r2SCAN+rVV10 with PBEsol's Born charges and ε∞ run on rock-salt-structured MgO with Mg-site Be substitution (4 in 16 f.u.), one quasi-random cell, (111) film at 0% biaxial strain, space group P1, pseudocubic axes a ≤ b ≤ c, single domain at 0 K and fixed strain (remark: this method missed its lab check; for one orientation of the dopants; r2SCAN+rVV10 misses the rise in permittivity seen in real (Be,Mg)O films) finished: minimum eigenvalue of the total (electronic + ionic) dielectric tensor = 8.69, second-largest principal static dielectric constant = 9.09, max. principal static k-value = 11.0
r2SCAN+rVV10 with PBEsol's Born charges and ε∞ run on TiO2 (structure type: anatase), (112) film at +3% biaxial strain, space group C2/c, the ideal anatase cell's axes a ≤ b, single domain at 0 K and fixed strain (remark: this method missed its lab check) finished: minimum eigenvalue of the total (electronic + ionic) dielectric tensor = 28.7, second-largest principal static dielectric constant = 65.8, max. principal static k-value = 75.8
DFT (LDA) run on Zr-substituted perovskite SrTiO3 (1 Zr on Ti sites per 4 formula units), (111) film at -2% biaxial strain, space group P1, pseudocubic axes a ≤ b ≤ c, single domain at 0 K and fixed strain (remark: the same calculation in r2SCAN+rVV10 missed its lab check; for one orientation of the dopants; the cell is polar, so this may be a frozen ferroelectric's response; omits the quantum motion that keeps real SrTiO3 non-polar) finished: minimum eigenvalue of the total (electronic + ionic) dielectric tensor = 74.2, second-largest principal static dielectric constant = 148, max. principal static k-value = 268
DFT-PBEsol run on rutile TiO2 with 2 Al for Ti and 1 O vacancy in 16 formula units, lowest arrangement found, (101) film clamped to the lattice of IrO2, space group P1, the ideal rutile cell's axes, single domain at 0 K and fixed strain (remark: the same calculation in r2SCAN+rVV10 missed its lab check; the rutile cell can't hold a distortion that may lower it; a very soft mode makes the permittivity uncertain normal to the film; functionals give different space groups; for one orientation of the dopants; the cell is polar, so this may be a frozen ferroelectric's response; undoped rutile TiO2 comes out much too soft) finished: minimum eigenvalue of the total (electronic + ionic) dielectric tensor = 68.2, second-largest principal static dielectric constant = 136, max. principal static k-value = 560
DFT-PBEsol run on rutile TiO2 with 1 Al for Ti and 1 interstitial H in 8 formula units, lowest arrangement found, (110) film clamped to the lattice of SnO2, space group P1, the ideal rutile cell's axes a ≤ b, single domain at 0 K and fixed strain (remark: the same calculation in r2SCAN+rVV10 missed its lab check; the cell is polar, so this may be a frozen ferroelectric's response; undoped rutile TiO2 comes out much too soft) finished: minimum eigenvalue of the total (electronic + ionic) dielectric tensor = 46.7, second-largest principal static dielectric constant = 53.1, max. principal static k-value = 66.4
DFT-PBEsol run on KTaO3 crystallized in a perovskite lattice, (001) film at +3% biaxial strain, space group Amm2, pseudocubic axes a ≤ b, single domain at 0 K and fixed strain (remark: the same calculation in r2SCAN+rVV10 missed its lab check; the soft mode is very sensitive to the pseudopotentials) finished: minimum eigenvalue of the total (electronic + ionic) dielectric tensor = 20.4, second-largest principal static dielectric constant = 28.7, max. principal static k-value = 36.7
DFT (LDA) run on a (001) superlattice of rutile TiO2 and GeO2, 5 and 1 cation planes in turn, stress-free, space group C2/m, the ideal rutile cell's axes a ≤ b, single domain at 0 K and fixed strain (remark: the same calculation in r2SCAN+rVV10 missed its lab check; undoped rutile TiO2 comes out much too soft) finished: minimum eigenvalue of the total (electronic + ionic) dielectric tensor = 110, second-largest principal static dielectric constant = 130, max. principal static k-value = 156
DFT (LDA) run on rutile TiO2 with 2 Al_Ti and 1 V_O per 16-f.u. cell, lowest arrangement found, (101) film at +2% biaxial strain, space group P1, the ideal rutile cell's axes, single domain at 0 K and fixed strain (remark: the same calculation in r2SCAN+rVV10 missed its lab check; the rutile cell can't hold a distortion that may lower it; for one orientation of the dopants; the cell is polar, so this may be a frozen ferroelectric's response; undoped rutile TiO2 comes out much too soft) finished: minimum eigenvalue of the total (electronic + ionic) dielectric tensor = 73.3, second-largest principal static dielectric constant = 115, max. principal static k-value = 217
DFT (LDA) run on Ba-substituted perovskite SrTiO3 (4 Ba on Sr sites per 8 formula units), one quasi-random cell, (001) film at +1% biaxial strain, space group Ama2, pseudocubic axes a ≤ b, single domain at 0 K and fixed strain (remark: the same calculation in r2SCAN+rVV10 missed its lab check; for one orientation of the dopants; the cell is polar, so this may be a frozen ferroelectric's response; omits the quantum motion that keeps real SrTiO3 non-polar) finished: minimum eigenvalue of the total (electronic + ionic) dielectric tensor = 57.5, second-largest principal static dielectric constant = 104, max. principal static k-value = 212
DFT-PBEsol run on SrTiO3-based perovskite alloy with 1 La on the Sr sublattice and 1 Al on the Ti sublattice per 4 formula units, lowest arrangement found, (110) film at 0% biaxial strain, space group P1, pseudocubic axes a ≤ b, single domain at 0 K and fixed strain (remark: the same calculation in r2SCAN+rVV10 missed its lab check; for one orientation of the dopants; the cell is polar, so this may be a frozen ferroelectric's response; omits the quantum motion that keeps real SrTiO3 non-polar) finished: minimum eigenvalue of the total (electronic + ionic) dielectric tensor = 59.0, second-largest principal static dielectric constant = 105, max. principal static k-value = 161
r2SCAN+rVV10 with PBEsol's Born charges and ε∞ run on rutile TiO2 with 2 Al_Ti and 1 V_O per 8-f.u. cell, lowest arrangement found, (100) film at -1% biaxial strain, space group P1, the ideal rutile cell's axes, single domain at 0 K and fixed strain (remark: this method missed its lab check; undoped rutile TiO2 comes out much too soft) finished: minimum eigenvalue of the total (electronic + ionic) dielectric tensor = 27.1, second-largest principal static dielectric constant = 31.9, max. principal static k-value = 60.0
DFT (LDA) run on a (111) superlattice of rock-salt MgO and BeO, 2 and 1 cation planes in turn, stress-free, space group Pc, pseudocubic axes a ≤ b ≤ c, single domain at 0 K and fixed strain (remark: not checked against measurements; the rock-salt cell is probably only metastable; the rock-salt cell is far from its ideal form; functionals give different space groups; r2SCAN+rVV10 misses the rise in permittivity seen in real (Be,Mg)O films) finished: minimum eigenvalue of the total (electronic + ionic) dielectric tensor = 8.49, second-largest principal static dielectric constant = 9.25, max. principal static k-value = 9.84
DFT (LDA) run on rutile TiO2 codoped with 2 In_Ti and 1 Mo_Ti per 8 f.u., lowest arrangement found, stress-free, space group Imm2, the ideal rutile cell's axes a ≤ b, single domain at 0 K and fixed strain (remark: the same calculation in r2SCAN+rVV10 missed its lab check; the cell is polar, so this may be a frozen ferroelectric's response; undoped rutile TiO2 comes out much too soft) finished: minimum eigenvalue of the total (electronic + ionic) dielectric tensor = 20.2, second-largest principal static dielectric constant = 56.7, max. principal static k-value = 102
r2SCAN+rVV10 with PBEsol's Born charges and ε∞ run on perovskite SrHfO3 with 1 Mg for Hf and 2 La for Sr in 8 formula units, lowest arrangement found, stress-free, space group P1, pseudocubic axes a ≤ b ≤ c, single domain at 0 K and fixed strain (remark: this method missed its lab check) finished: minimum eigenvalue of the total (electronic + ionic) dielectric tensor = 25.3, second-largest principal static dielectric constant = 25.5, max. principal static k-value = 29.2
r2SCAN+rVV10 with PBEsol's Born charges and ε∞ run on rutile TiO2 with 1 Mg_Ti and 1 V_O per 8-f.u. cell, lowest arrangement found, (110) film clamped to the lattice of IrO2, space group Cm, the ideal rutile cell's axes a ≤ b, single domain at 0 K and fixed strain (remark: this method missed its lab check; functionals disagree on whether it's polar; for one orientation of the dopants; the cell is polar, so this may be a frozen ferroelectric's response; undoped rutile TiO2 comes out much too soft) finished: minimum eigenvalue of the total (electronic + ionic) dielectric tensor = 55.2, second-largest principal static dielectric constant = 67.9, max. principal static k-value = 78.5
r2SCAN+rVV10 with PBEsol's Born charges and ε∞ run on TiO2 in the rutile structure with 2 N in place of O and 1 vacant O site for every 8 formula units, lowest arrangement found, stress-free, space group Imm2, the ideal rutile cell's axes a ≤ b, single domain at 0 K and fixed strain (remark: this method missed its lab check; undoped rutile TiO2 comes out much too soft) finished: minimum eigenvalue of the total (electronic + ionic) dielectric tensor = 52.1, second-largest principal static dielectric constant = 62.8, max. principal static k-value = 87.6
r2SCAN+rVV10 with PBEsol's Born charges and ε∞ run on rutile TiO2 with 2 Er_Ti and 1 V_O per 8-f.u. cell, lowest arrangement found, stress-free, space group Imm2, the ideal rutile cell's axes a ≤ b, single domain at 0 K and fixed strain (remark: this method missed its lab check; undoped rutile TiO2 comes out much too soft) finished: minimum eigenvalue of the total (electronic + ionic) dielectric tensor = 14.1, second-largest principal static dielectric constant = 41.6, max. principal static k-value = 46.3
DFT (LDA) run on rutile TiO2 with 2 B_Ti and 1 V_O per 8-f.u. cell, lowest arrangement found, stress-free, space group P1, the ideal rutile cell's axes a ≤ b, single domain at 0 K and fixed strain (remark: the same calculation in r2SCAN+rVV10 missed its lab check; the rutile cell is probably only metastable; the cell is polar, so this may be a frozen ferroelectric's response; undoped rutile TiO2 comes out much too soft) finished: minimum eigenvalue of the total (electronic + ionic) dielectric tensor = 27.7, second-largest principal static dielectric constant = 32.2, max. principal static k-value = 39.6
DFT (LDA) run on periodic (001) heterostructure of alternating SrTiO3 and BaTiO3 perovskite layers, 1 and 1 cation planes in turn, stress-free, space group Cm, pseudocubic axes a ≤ b, single domain at 0 K and fixed strain (remark: the same calculation in r2SCAN+rVV10 missed its lab check; functionals disagree over twofold along one direction; the cell is polar, so this may be a frozen ferroelectric's response; omits the quantum motion that keeps real SrTiO3 non-polar) finished: minimum eigenvalue of the total (electronic + ionic) dielectric tensor = 128, second-largest principal static dielectric constant = 247, max. principal static k-value = 309
DFT (LDA) run on rutile TiO2 with 2 Sc for Ti and 1 W for Ti in 8 formula units, lowest arrangement found, stress-free, space group Imm2, the ideal rutile cell's axes a ≤ b, single domain at 0 K and fixed strain (remark: the same calculation in r2SCAN+rVV10 missed its lab check; the cell is polar, so this may be a frozen ferroelectric's response; undoped rutile TiO2 comes out much too soft) finished: minimum eigenvalue of the total (electronic + ionic) dielectric tensor = 34.8, second-largest principal static dielectric constant = 87.3, max. principal static k-value = 103
DFT (LDA) run on rutile TiO2 with 1 Pb_Ti and 1 V_O per 8-f.u. cell, lowest arrangement found, stress-free, space group Cm, the ideal rutile cell's axes a ≤ b, single domain at 0 K and fixed strain (remark: the same calculation in r2SCAN+rVV10 missed its lab check; the rutile cell is partly reconstructed; the cell is polar, so this may be a frozen ferroelectric's response; undoped rutile TiO2 comes out much too soft) finished: minimum eigenvalue of the total (electronic + ionic) dielectric tensor = 48.5, second-largest principal static dielectric constant = 51.8, max. principal static k-value = 63.7
r2SCAN+rVV10 with PBEsol's Born charges and ε∞ run on rutile TiO2 with 4 interstitial H and 1 Ti vacancy in 8 formula units, lowest arrangement found, stress-free, space group P1, the ideal rutile cell's axes a ≤ b, single domain at 0 K and fixed strain (remark: this method missed its lab check; undoped rutile TiO2 comes out much too soft) finished: minimum eigenvalue of the total (electronic + ionic) dielectric tensor = 56.1, second-largest principal static dielectric constant = 60.1, max. principal static k-value = 96.8
DFT-PBEsol run on rutile TiO2, (111) film strained 25% of the way to the lattice of RuO2, space group Imma, the ideal rutile cell's axes a ≤ b, single domain at 0 K and fixed strain (remark: the same calculation in r2SCAN+rVV10 missed its lab check; undoped rutile TiO2 comes out much too soft) finished: minimum eigenvalue of the total (electronic + ionic) dielectric tensor = 206, second-largest principal static dielectric constant = 236, max. principal static k-value = 640
r2SCAN+rVV10 with PBEsol's Born charges and ε∞ run on Dy-doped, O-deficient anatase TiO2 (2 Dy_Ti + 1 V_O in 8 f.u.), lowest arrangement found, stress-free, space group P1, the ideal anatase cell's axes a ≤ b, single domain at 0 K and fixed strain (remark: this method missed its lab check; the anatase cell is probably only metastable; the anatase cell is partly reconstructed) finished: minimum eigenvalue of the total (electronic + ionic) dielectric tensor = 15.1, second-largest principal static dielectric constant = 22.3, max. principal static k-value = 25.0